First-principles data

[PBEsol] anatase TiO2 supercell of 16 formula units with 1 La and 1 Sb substituting for Ti, stress-free P1 structure, lowest-energy arrangement identified (remark: not checked against measurements; functionals give different space groups): softest optical mode frequency at Γ (48 atoms per cell, LO-TO splitting not included) = 50 cm-1, highest Γ-point optical phonon frequency (48-atom cell, without LO-TO splitting) = 903 cm-1